First-principles data

Compound & Symmetry & Method & Result \\
\hline
Ta2NbGa2 & P4/mbm & r2SCAN meta-GGA & electronic DOS in a window of about ±0.2 eV centered on the Fermi energy 0.316 states/eV per atom; G$_{Hill}$ 113.9 GPa; aggregate Young's modulus Y (VRH) 285.5 GPa; C$_{11}$ 329.9 GPa; C$_{12}$ 126.3 GPa; C$_{13}$ 133.3 GPa \\
TiVCo$_2$As$_2$ & P$\bar{4}$m2 & PBEsol+DMFT & maximum long-time d-shell magnetic moment in the paramagnetic phase 0.913 μB; maximum instantaneous local moment of a d shell 2.018 μB; m*/m$_{band}$ 1.584 \\